{"compound": "Pb3Hg2S5", "space_group": "R3m", "method": "hybrid DFT (HSE06)", "computed smallest valence-to-conduction band gap at the same k-point [eV]": 1.268}
{"compound": "ordered InSe0.5S0.5", "space_group": "P2/m", "method": "AM05", "directional harmonic mean hole mass ⟨1/m_h*⟩⁻¹ [m_e]": 0.392}